First-principles data

With r²SCAN+rVV10, we obtain for the TaN(10-11) [P-62m]/Cs2ZrCl6(100) interface a shortest distance across of 2.64 Å and an interface dipole of 1.68 eV.

With r²SCAN+rVV10, we obtain for the BaS(100)/Rb2P3(011) interface a work of separation of 0.37 J/m², a shortest distance across of 3.18 Å and an interface dipole of 0.59 eV.

With r²SCAN+rVV10 with HSE06 band edges, we obtain for GaSe on GeI2 (remark: this method failed a lab check: barrier for holes) a hole barrier from the lower sheet into the upper of 0.077 eV.

With r²SCAN+rVV10 with HSE06 band edges, we obtain for the GaSb(111)A/Ag2BaSnSe4(010) interface a valence offset (film less substrate) of 0.02 eV and a conduction offset (film less substrate) of -0.24 eV.

Calculations on the a-Nb2Ti2O9/InGaAs2 interface with r²SCAN with hybrid band edges (remark: a learned potential made the glass; this method failed its lab check) yield an electron barrier of 1.49 eV and a hole barrier of 3.151 eV.

With r²SCAN+rVV10, we obtain for a Mo(110)/CaMoO4(112) stack (remark: this method failed a lab check: a work of adhesion's change between two substrates) a work of separation of 1.41 J/m², a work of adhesion (at most twice the metal's surface energy) of 1.41 J/m² and a contact angle of 125 degrees.

Calculations on MoSi2(001) on a NaI(100) substrate with r²SCAN+rVV10 with HSE06 band edges (remark: this method failed a lab check: a barrier's change between two metals on one substrate) yield an electron barrier of 2.04 eV and a hole barrier of 2.43 eV.

With r²SCAN+rVV10, we obtain for the V6Si5(010)/NaCl(100) interface (remark: this method failed a lab check: work of separation) a work of separation of 0.54 J/m².

With r²SCAN+rVV10, we obtain for a Nb(110)/S-terminated Ti2SC(0001) stack a work of separation of 3.40 J/m², a work of adhesion (at most twice the metal's surface energy) of 3.40 J/m², a contact angle of 68 degrees and a spacing of 1.99 Å.

Calculations on PtSi(101) on a PrBr3(10-10) substrate with r²SCAN+rVV10 with HSE06 band edges (remark: this method failed a lab check: a barrier's change between two metals on one substrate; 4f levels left out) yield an electron barrier of 1.21 eV and a hole barrier of 3.10 eV.

With r²SCAN+rVV10 with HSE06 band edges, we obtain for the Sc2O2S(0001)/RbLuO2(0001) interface a valence offset (film less substrate) of -2.36 eV and a conduction offset (film less substrate) of -4.28 eV.

With r²SCAN+rVV10, we obtain for the Si(100)/hexagonal MoS2(0001) interface a work of separation of 0.63 J/m², a shortest distance across of 2.34 Å and an interface dipole of -0.20 eV.

With DFT-r2SCAN, we obtain for the crystalline NbPt/a-Al2O3 interface (remark: a learned potential made the glass) a work function of the parted electrode of 4.459 eV and a unrelaxed work of separation of 2.538 J/m².

Calculations on the Fe(100)/NaI(100) interface with r²SCAN+rVV10 yield a shortest distance across of 3.09 Å and an interface dipole of 0.88 eV.

With r²SCAN+rVV10 with HSE06 band edges, we obtain for LaPd3(111) on a Mg4Nb2O9(0001) substrate (remark: this method failed a lab check: a barrier's change between two metals on one substrate) an electron barrier of 0.90 eV and a hole barrier of 4.34 eV.

With r²SCAN with HSE06 band edges, we obtain for the crystalline NbYC2/a-HfSiO4 interface (remark: a learned potential made the glass; doubtful) a hole barrier of 4.784 eV.